Simulation summary

crystal & symmetry & system & lab value & method & remark & result \\
\hline
LiTa$_3$O$_8$ & C2/c & $\mathrm{W_{Ta}}$, site 4e at 0 0.67 0.25 & - & HSE06 hybrid DFT & - & emission width at 300 K (hole capture at charge 0) 0.71 eV \\
NaDySe2 & R-3m & Dy vacancy & - & HSE06 hybrid DFT & 4f levels left out & transition level above valence band (-1/-3) 1.06 eV; transition level below conduction band (-1/-3) 1.55 eV \\
Nb & Im-3m & (100) surface, ending in Nb over Nb & work function = 3.95 eV (bcc, single crystal, (100) face, thermionic emission) & r2SCAN meta-GGA & - & work function 3.53 eV \\
Ag2ZnSiSe4 & I-4 & - & - & r2SCAN meta-GGA & - & formation energy -0.47 eV per atom \\
(100) TiGeO$_4$ surface & I$\bar{4}$m2 & outermost layer TiGeO$_4$, subsurface TiGeO$_4$, from the bulk band edges & - & r2SCAN meta-GGA & - & electron affinity 4.61 eV \\
SiB3 & Imma & Si vacancy, site 8h at 0 0.15 0.0, in the growth that favours it most & - & r2SCAN with HSE06 band edges & further charges may be stable & formation energy with Fermi level at valence band top (charge +2) 3.23 eV; formation energy with Fermi level at valence band top (charge +1) 2.88 eV; formation energy with Fermi level at valence band top (charge 0) 2.86 eV; formation energy with Fermi level at valence band top (charge -1) 4.37 eV; formation energy with Fermi level at valence band top (charge -2) 6.80 eV \\
InGa2Te3 & C2/m & O on Te's site, site 4i at 0.47 0 0.68 & - & r2SCAN+rVV10 with HSE06 band edges & further charges may be stable & emission width at 300 K (hole capture at charge -2) 0.29 eV \\
TiSnO$_3$ & P2$_1$/m & $\mathrm{F_{O}}$, site 2e at 0.81 0.25 0.33, in the growth that favours it most & - & r2SCAN+rVV10 with HSE06 band edges & - & formation energy with Fermi level at valence band top (charge +1) -1.38 eV; formation energy with Fermi level at valence band top (charge 0) 0.80 eV; formation energy with Fermi level at valence band top (charge -1) 3.46 eV \\
NaY(PO$_4$)F & C2/m & $\mathrm{Zr_{Y}}$ & - & r2SCAN with HSE06 band edges & - & emission width at 300 K (hole capture at charge 0) 0.77 eV \\
baddeleyite (zirconium oxide) & - & $\mathrm{Y_{Zr}}$–$\mathrm{Y_{Zr}}$ complex & - & HSE06 hybrid DFT & the host may rearrange around Y_Zr–Y_Zr(+2) & net spin moment (charge +2) 2 μB \\
monoclinic gallia & - & $\mathrm{O_{i}}$ & - & HSE06 hybrid DFT & further charges may be stable & zero phonon line (electron capture at charge +1) 2.99 eV; relaxation energy (electron capture at charge +1) 1.93 eV; mean phonon energy (electron capture at charge +1) 67 meV; lower bound on the Huang Rhys factor (electron capture at charge +1) 28.9; classical barrier to nonradiative capture (electron capture at charge +1) 0.15 eV; emission peak if radiative (electron capture at charge +1) 1.06 eV \\
Cs$_2$Ac$_2$ZrSe$_6$ & C2/m & $\mathrm{Nb_{Zr}}$ & - & r2SCAN+rVV10 with HSE06 band edges & - & unpaired electrons (charge +1) 0.00; unpaired electrons (charge 0) 1; unpaired electrons (charge -1) 2; unpaired electrons (charge -2) 3 \\
Lu2Ti4O11 & C2/c & interstitial Lu & - & r2SCAN with HSE06 band edges & further charges may be stable & transition level above valence band (+3/+2) 3.69 eV; transition level below conduction band (+3/+2) 1.12 eV \\
Tl$_3$BS$_3$ & P2$_1$/m & $\mathrm{V_{Tl}}$, site 2e at 0.17 0.25 0.02 & - & r2SCAN with HSE06 band edges & further charges may be stable & transition level above valence band (0/-1) 0.16 eV; transition level below conduction band (0/-1) 1.60 eV \\
ternary skutterudite Rh$_2$Ge$_3$Se$_3$ & R$\bar{3}$ & $\mathrm{V_{Rh}}$, site 18f at 0.0 0.5 0.25, in the growth that favours it most & - & r2SCAN with HSE06 band edges & - & formation energy with Fermi level at valence band top (charge 0) 2.51 eV; formation energy with Fermi level at valence band top (charge -1) 2.52 eV; formation energy with Fermi level at valence band top (charge -2) 2.98 eV; formation energy with Fermi level at valence band top (charge -3) 3.56 eV \\
(001) ordered MgSnAs$_{0.5}$P$_{1.5}$ surface & C2 & outermost layer a half-occupied layer of As, subsurface Mg & - & r2SCAN+rVV10 & - & filled surface states above valence top 0.10 eV; empty surface states below conduction bottom 0.23 eV; tensile surface stress averaged over directions 2.1 N/m \\
AgSbO(SeO$_3$)$_2$ & Cmcm & - & - & r2SCAN+rVV10 & - & layer electron affinity 2.84 eV; layer thickness between outermost nuclei 4.52 Å; layer spacing in the crystal 5.36 Å; shortest contact between layers 2.79 Å \\
(11$\bar{2}$0) Nd$_3$CuGeS$_7$ surface & P6$_3$ & outermost layer Nd, subsurface NdS, from the bulk band edges & - & HSE06 hybrid DFT & 4f levels left out & electron affinity 2.08 eV \\
ordered Ge$_{0.125}$Si$_{0.875}$ & P$\bar{4}$3m & $\mathrm{Al_{Ge}}$ & - & HSE06 hybrid DFT & - & transition level above valence band (0/-1) 0.05 eV; transition level below conduction band (0/-1) 0.92 eV \\
BaYAuS$_3$ & Cmcm & $\mathrm{V_{Y}}$ & - & r2SCAN with HSE06 band edges & further charges may be stable; By its imaginary polar vibration the perfect crystal would distort at 0 K, and these numbers are for the undistorted form & transition level above valence band (+1/-1) 0.17 eV; transition level below conduction band (+1/-1) 2.31 eV; transition level above valence band (-1/-2) 0.47 eV; transition level below conduction band (-1/-2) 2.01 eV; transition level above valence band (-2/-3) 0.74 eV; transition level below conduction band (-2/-3) 1.74 eV \\
(101) SrCu$_2$(SeO$_3$)$_2$Cl$_2$ surface & P2$_1$ & outermost layer CuCl, subsurface SeO & - & r2SCAN meta-GGA & - & surface energy 0.35 J/m² \\
(100) Ca$_2$MgAl$_2$Si$_3$O$_{12}$ surface & P$\bar{1}$ & outermost layer 2 O (out of Si$_2$O$_4$), subsurface Si$_2$O$_2$ (out of Si$_2$O$_4$) and O, from the bulk band edges & - & r2SCAN meta-GGA & - & ionization potential 8.57 eV \\
Cu$_6$Zn$_3$Sn$_3$Se$_4$S$_8$ & Cm & - & - & r2SCAN meta-GGA & - & calculated band gap 0.19 eV \\
alpha-dibismuth trimolybdenum dodecaoxide & - & $\mathrm{Bi_{Mo}}$, site 4e at 0.04 0.61 0.42 & - & r2SCAN with HSE06 band edges & - & unpaired electrons (charge +2) 1; unpaired electrons (charge +1) 0.00; unpaired electrons (charge 0) 1; unpaired electrons (charge -1) 0.00 \\
(110) L12 ScPt$_3$ surface & - & outermost layer a half-occupied layer of Pt, subsurface ScPt & - & r2SCAN meta-GGA & - & surface energy 2.15 J/m² \\
(010) Ti$_5$TaC$_6$ surface & C2/m & outermost layer Ti$_2$C$_2$, subsurface TiTaC$_2$ & - & r2SCAN meta-GGA & - & work function 3.83 eV \\
(10$\bar{1}$0) La$_3$Al$_4$Ge$_6$ surface & P$\bar{3}$m1 & outermost layer a half-occupied layer of La, subsurface Al$_2$Ge$_3$ & - & r2SCAN meta-GGA & - & tensile surface stress averaged over directions 0.9 N/m \\
Ba$_3$Bi$_2$(PO$_4$)$_4$ & C2/c & $\mathrm{V_{O}}$, site 8f at 0.07 0.32 0.4 & - & r2SCAN with HSE06 band edges & further charges may be stable & transition level above valence band (+2/0) 3.08 eV; transition level below conduction band (+2/0) 2.45 eV \\
SrCaZnP$_2$ & Cmc2$_1$ & $\mathrm{Ca_{Sr}}$, in the growth that favours it most & - & r2SCAN with HSE06 band edges & - & formation energy with Fermi level in mid gap 0.08 eV \\
monoclinic hafnium dioxide & P2$_1$/c & $\mathrm{Y_{Hf}}$–$\mathrm{F_{i}}$ complex & - & r2SCAN meta-GGA & the host may rearrange around Y_Hf–F_i(-1); Y_Hf–F_i can rearrange into a lower defect; the host may rearrange around F_i(0); F_i can rearrange into a lower defect & binding energy (positive if they attract) (Y_Hf(-1) + F_i(0) → Y_Hf–F_i(-1)) 0.58 eV \\
ZnO (zinc(II) oxide) & - & $\mathrm{In_{Zn}}$–$\mathrm{N_{O}}$ complex & - & r2SCAN meta-GGA & - & lowest energy found relative to the nearest pair (charge 0, 3.23 Å apart) 0.16 eV; lowest energy found relative to the nearest pair (charge 0, 3.79 Å apart) 0.38 eV; lowest energy found relative to the nearest pair (charge 0, 4.57 Å apart) 0.45 eV \\
SiSe$_2$ (silicon(IV) selenide) & I4/mcm & $\mathrm{As_{Se}}$, in the growth that favours it most & - & r2SCAN+rVV10 with HSE06 band edges & - & formation energy with Fermi level at valence band top (charge +1) 1.20 eV; formation energy with Fermi level at valence band top (charge 0) 1.12 eV; formation energy with Fermi level at valence band top (charge -1) 2.69 eV \\